Calculated properties

| Compound | Symmetry | System | Method | Result |
|---|---|---|---|---|
| CoSiP2 | C2, monoclinic | - | vdW-DF2 | density of states within about 0.4 eV of the Fermi level 0.610 states/eV per atom |
| ordered ZnGe0.5Si0.5N2 | I-4, tetragonal | -2% biaxial strain in the (001) plane | HSE06 | theoretical smallest direct gap 4.205 eV |